First-principles data

Within r2SCAN meta-GGA, Sc2MgBr6 (space group #12) is found to have a density of states within about 0.2 eV of the Fermi level of 0.637 states/eV per atom. BaGeAs (space group #187) was studied in MACE-MPA-0 (machine-learned potential), where its volume equals 29 Å³ per atom.